Computed values

Task: estimate the ωB97X-D3(BJ) result for the abstraction transition state of Sn(CH3)4(g) + O(g) → Sn(CH2)(CH3)3(g) + OH(g) (on the triplet potential energy surface).
Answer: imaginary frequency magnitude 1488 cm^-1, net Hirshfeld charge on the first reactant moiety 0.15 e and net spin population (α − β) on the first reactant moiety 0.56

Task: estimate the ωB97M-V/C-PCM//B3LYP-D4 result for F⁻-mediated splitting of Ti(OH)3-OTi(OH)3 (TiO2 model cluster) at its Ti–O bond under aqueous conditions (6 added explicit waters, c(etchant) = 1 mol/L, via initial addition of the new group to the metal) (remark: this method missed its lab check; the metal has fewer neighbors than in many solids, so may react far more easily than its film; the metal may hold too few waters; ωB97M-V's barriers on metals are below measured ones; forms with a further bridge, which can be much lower, were left out).
Answer: effective activation Gibbs energy at 25 °C (maximum rise above the lowest preceding minimum, reactants included) 37.6 kJ/mol and log10(k_Eyring/s⁻¹) per bond at 25 °C with 1 mol/L etchant 6.2

Task: estimate the r2SCAN result for Al on Ga's site next to a vacancy of O in β-Ga2O3 [C2/m] (on the Ga site with 6 O neighbours at a mean 2.00 Å and the O site with 3 Ga neighbours at a mean 1.87 Å, net spin 1 μB at charge +1 and 0 μB at charge 0, in a metastable form at charge +1) (remark: one charge is never the lowest (negative U); the pair isn't bound at some charges; such values missed their lab check).
Answer: reorganisation energy λ for q = +1, starting at the q = 0 equilibrium geometry 1.09 eV, Huang–Rhys factor on the q = +1 potential energy surface, starting from the q = 0 structure 36, effective phonon energy ħΩ in charge state +1, along the +1/0 configuration coordinate 24 meV, reorganisation energy λ for q = 0, starting at the q = +1 equilibrium geometry 1.29 eV, Huang–Rhys factor on the q = 0 potential energy surface, starting from the q = +1 structure 35 and effective phonon energy ħΩ in charge state 0, along the +1/0 configuration coordinate 31 meV

Q: What does harmonic transition-state theory on RPBE//rev-vdW-DF2 give for the reaction HCOOH* → HCOO* + H* on Mo(321) precovered with 6.3 Br per nm² (1.11 nm² cell) (remark: the reactant is unbound in this method, so this means little)?
A: The log10 k_fwd (s⁻¹) at 200 °C is 13.0, the log10 k_fwd (s⁻¹) at 300 °C is 13.1 and the log10 k_fwd (s⁻¹) at 400 °C is 13.1.

Task: estimate the r2SCAN+rVV10//rev-vdW-DF2 result for the reaction SiH2I2* → SiHI2* + H* on Ru/Si-terminated CsCl-type RuSi(110) precovered with 12.3 O per nm² (0.97 nm² cell) (remark: the same calculation in rev-vdW-DF2 missed its lab check on clean surfaces' barriers; the layer has a lower arrangement that the search missed; the surface itself rearranges; counts from the reactant's rearranged layer; the search may have missed a lower arrangement of the layer; may include a further rebuilding of the surface; it binds differently on the clean surface; the clean surface's value is doubtful).
Answer: TS energy shift, covered minus clean surface, gas-referenced 2.18 eV

Q: What does r2SCAN with semicore states give for an O atom (bonded to 2 In and 1 Ga at 1.92 to 2.04 Å) in amorphous 2:3:1 indium-gallium-zinc oxide (undefected host, quenched structure no. 8) (remark: such values missed their lab check; a learned potential made the glass)?
A: The oxygen-17 quadrupolar coupling C_Q is 5.07 MHz.

Task: estimate the r2SCAN result for a Ga atom (bonded to 4 O; 3.48 Å from the defect) at interstitial H (charge -1; as H on metal; nearest metals Ga at 1.5 Å, Ga at 2.6 Å, Ga at 2.8 Å, Ga at 3.4 Å and Zn at 3.4 Å) in amorphous 1:2:1 indium-gallium-zinc oxide (remark: such values missed their lab check; a learned potential made the glass; usually not the lowest form at this charge; includes a lasting rearrangement of the glass).
Answer: gallium-71 quadrupolar coupling C_Q 11.9 MHz and EFG asymmetry parameter η 0.12

Task: estimate the ωB97M-V/C-PCM//B3LYP-D4 result for the aqueous cleavage of the Si-Ge bond of SiH-Ge at a corner of a ten-atom cage cut from silicon and capped with H, as on a (111) face, with Si elsewhere (a cluster model of SiGe) by HF (3 further explicit waters, etchant at 1 mol/L, associative path) (remark: this method missed its lab check; no saddle was found, so a constrained structure stands in for it).
Answer: ΔG of TS2 vs. separated reactants (Si–Ge cleavage, 25 °C) 130.8 kJ/mol

Q: What does PBEsol at r2SCAN's lattice give for an Ag_Zn-N_O pair in wurtzite zinc oxide (+2 charge state, slightly distorted from Cs to C1 symmetry)?
A: The nitrogen–oxygen bond distance in the defect center is 1.265 angstrom.

Q: What does r2SCAN+rVV10//rev-vdW-DF2 give for CH3CCH2 on η2-CuAl(001) with mixed Al/Cu termination (cell axes ordered b < c < a) (remark: the same calculation in rev-vdW-DF2 missed its lab check)?
A: The E_form using CH4 gas and H2 gas as references is 2.83 eV.

Q: What does r2SCAN ΔSCF give for a N_P-V_P pair in zinc-blende indium phosphide (charge -1, atom: N with 4 In at 2.22 to 2.28 Å, part of the defect) (remark: such values missed their lab check; one k-point can split like atoms by about 0.3 eV)?
A: The N 1s binding energy minus that of nitrogen substituting for phosphorus in charge state 0 is -0.50 eV, the N 1s BE shift due to initial-state effects, relative to the N-on-P defect at q = 0 is -0.46 eV and the core-hole screening contribution to the N 1s binding-energy shift with respect to substitutional N_P with charge 0 is -0.04 eV.

Task: estimate the HSE06 result for the point defect Hg_Sn in cassiterite (tin dioxide) (ground-state configuration in each charge state) (remark: the supercell may bias an open shell's anisotropy; not checked against measurements).
Answer: P_min (q = +1, E_F at VBM), lowest principal value of the elastic dipole tensor P_ij (P > 0 for expansion) -3.9 eV, middle eigenvalue of the elastic dipole tensor, charge state +1, E_F at the valence band maximum (positive for lattice expansion) 2.0 eV and highest elastic dipole principal value for the defect with charge +1, Fermi level at the top of the valence band (expansion positive) 9.0 eV